Computed values

formula  system  method  remark  result
W diffusion along the Σ3 (110) twist grain boundary in bcc Mo  -  RPBE  the same calculation in r2SCAN missed its lab check  substitutional W energy relative to the most stable W site there 0.00 eV; energy of the W_Mo–v_Mo pair above the most favourable W configuration there 2.47 eV
bare Cu(111)  band of the skeletal bend at N bonded to two C and two Cu (mixed with the rock of CH3 bonded to N; the higher in wavenumber of 2 such; one mode per cell) at the reacting site after the step SiMe3(NMe2) → SiMe3* + NMe2*, 0.9 nm² cell  r2SCAN+rVV10  not checked against measurements; the product may have lower forms  infrared band strength per cell for out-of-plane polarisation 0.2 km/mol